DFT results

NiCuAl [Imma, #74] by EAM (force field) => bulk modulus K 115 GPa